Task: estimate the r²SCAN result for CaMgS₂ in Pmmn.
Answer: hole mass (harmonic mean over directions) 0.654 m_e, shear modulus (Hill average) 18.19 GPa, Young's modulus (Hill average) 49.53 GPa, Poisson's ratio (Hill average) 0.362 and longitudinal speed of sound in a polycrystal 5.818 km/s

Q: What does rev-vdW-DF2 give for HfZrTiS6 in Cm?
A: The hole mass (harmonic mean over directions) is 0.624 m_e.

Task: estimate the rVV10 result for C₄H₁₂Br₆O₄Ta₂ in P1̄ (1.5 GPa).
Answer: hole mass (harmonic mean over directions) 2.994 m_e

Task: estimate the MVS result for La₂STeH₂ in P3̄m1 (+1% [11̄00] uniaxial strain).
Answer: hole mass (harmonic mean over directions) 0.759 m_e

Q: What does TPSS give for Li₁₄P₂N₆O₃ in P3̄ ((0001) in-plane biaxial strain of -2.4%)?
A: The hole mass (harmonic mean over directions) is 2.130 m_e.

Task: estimate the PBEsol result for Ta₄Ir₅P₅ in I4̄ (remark: doubtful: two programs disagree under PBEsol).
Answer: hole mass (harmonic mean over directions) 2.212 m_e

Task: estimate the r2SCAN+D3(BJ) result for Be₂F₃I in Cm (remark: doubtful).
Answer: hole mass (harmonic mean over directions) 2.004 m_e

Task: estimate the PBEsol result for Li3CrH6 in C2/m (remark: doubtful).
Answer: hole mass (harmonic mean over directions) 5.318 m_e

Q: What does PBEsol give for β-CuCNS in R3m (-0.8% uniaxial strain along [11-20])?
A: The hole mass (harmonic mean over directions) is 0.643 m_e, the energy relative to the unstrained cell is 0.158 meV/atom and the uniaxial stress, positive in tension is -0.310 GPa.

Q: What does LDA (VWN) give for PoAsBr in P3m1 (remark: doubtful: the gap is so narrow that the bands may be inverted)?
A: The hole mass (harmonic mean over directions) is 0.140 m_e.

Q: What does r²SCAN give for K4CuAgSbBi in Cm (+0.5% uniaxial strain along [001])?
A: The hole mass (harmonic mean over directions) is 1.380 m_e, the energy relative to the unstrained cell is 0.029 meV/atom and the uniaxial stress, positive in tension is 0.095 GPa.

Task: estimate the OFR2 result for C10H14MgN4O8 in P-1 (remark: doubtful).
Answer: hole mass (harmonic mean over directions) 6.726 m_e

Q: What does N12 give for InGaS₃ in R3m (remark: doubtful)?
A: The hole mass (harmonic mean over directions) is 1.539 m_e.

Q: What does r2SCAN+rVV10 give for C6Cl4O2 in P21/c (+0.75% biaxial strain in the (001) plane) (remark: doubtful)?
A: The hole mass (harmonic mean over directions) is 2.577 m_e.

Q: What does HSE06 give for BaMg₂P₂O₈ in P3̄ ((0001) in-plane biaxial strain of -2%) (remark: doubtful)?
A: The hole mass (harmonic mean over directions) is 5.047 m_e.

Task: estimate the PBEsol result for Ca₂MgTe₃ in Immm.
Answer: hole mass (harmonic mean over directions) 0.323 m_e, shear modulus (Hill average) 25.78 GPa, Young's modulus (Hill average) 64.46 GPa, Poisson's ratio (Hill average) 0.250 and longitudinal speed of sound in a polycrystal 4.112 km/s

Task: estimate the WC result for CsBr (cesium bromide) in Pm3̄m (using the TlBr cell parameters).
Answer: hole mass (harmonic mean over directions) 0.813 m_e

Q: What does WC give for CaNbVO₆ in Cm ([010]–[100] shear strain: +4.5%) (remark: doubtful)?
A: The hole mass (harmonic mean over directions) is 3.447 m_e.

Q: What does PBEsol give for Ag4Ge2S4TeSe in Cm (+2% biaxial strain in the (001) plane, other dimensions held) (remark: doubtful: the gap is so narrow that the bands may be inverted)?
A: The hole mass (harmonic mean over directions) is 0.123 m_e.

Task: estimate the PBEsol result for BaLuTe₂F in P4/mmm.
Answer: hole mass (harmonic mean over directions) 0.324 m_e

Q: What does WC give for Cs2TlCl5 in I4mm (+1.5% uniaxial strain along [110])?
A: The hole mass (harmonic mean over directions) is 2.510 m_e.

Task: estimate the r²SCAN result for C₂₄H₅₆BiI₉N₄ in P1̄ (+3% strain along the [010] axis, no transverse cell relaxation).
Answer: hole mass (harmonic mean over directions) 2.828 m_e, energy relative to the unstrained cell 0.272 meV/atom and uniaxial stress, positive in tension 0.217 GPa

Task: estimate the MS2 result for 4H-silicon carbide ([11̄00]–[112̄0] shear strain: +4.5%).
Answer: hole mass (harmonic mean over directions) 0.664 m_e
Experimentally, unstrained SiC (4H, P63mc) has a hole mass of 1 m_e (density-of-states).

Q: What does MS1 give for CTe₂ (carbon ditelluride) in Pbcn (0.5 GPa)?
A: The hole mass (harmonic mean over directions) is 0.325 m_e.